According to r2SCAN on HSE06 geometries, oxygen-site chlorine neighboring zirconium-site yttrium (Cl_O–Y_Zr) in monoclinic zirconia (charge -1, spin 1/2, on the O site with 3 Zr at a mean 2.09 Å, about C1 symmetry, nucleus: Cl with 2 Zr at 2.44 to 2.46 Å, 3 O at 2.62 to 2.75 Å and 1 Y at 2.67 Å, part of the defect, 2.46 Å from the atom with the most spin) (remark: the sign means little, as η is near 1) has a quadrupole coupling eQVzz/h of ³⁵Cl of -10.7 MHz.